Computed values

Crystal	Symmetry	Theory	Elastic-constant Debye temperature TD [K]
MgPt2Al	P4/mmm	HSE06	326.2